Simulation summary

At the HSE06-D3(BJ)//r2SCAN+rVV10 level, the ligand transfer F* + BCl3 → Cl* + BFCl2, which hands Cl to a top Zn atom (originally bonded to 4 F and 1 O; already with 1 Cl in place of as many F) on fluorinated wurtzite ZnO (10$\bar{1}$0) surface with an F coverage of 11.9 nm⁻² (1.34 nm² supercell) (remark: not checked against measurements; the surface is metastable, as it has a lower form) shows an energy of the lowest-energy bound state located relative to the separated reactants of -1.98 eV and a ΔE$_{r}$ from the lowest-energy bound state found to the separated products of 0.89 eV.
According to rev-vdW-DF2//r2SCAN+rVV10, the ligand transfer F* + SiCl2(CH3)2 → Cl* + SiFCl(CH3)2, which hands Cl to a top Al atom (originally bonded to 5 F) on α-AlF$_{3}$ (11$\bar{2}$0) surface (1.39 nm² supercell) (remark: not checked against measurements) has an energy of the lowest-energy bound state located relative to the separated reactants of -1.28 eV and a ΔE$_{r}$ from the lowest-energy bound state found to the separated products of 1.14 eV.
At the HSE06-D3(BJ)//r2SCAN+rVV10 level, the ligand transfer F* + SiCl(CH3)3 → Cl* + SiF(CH3)3, which hands Cl to a top Zr atom (originally bonded to 6 F) on beta-ZrF$_{4}$ (100) (1.54 nm² supercell) (remark: not checked against measurements) shows an energy of the lowest-energy bound state located relative to the separated reactants of -1.30 eV and a ΔE$_{r}$ from the lowest-energy bound state found to the separated products of 1.18 eV.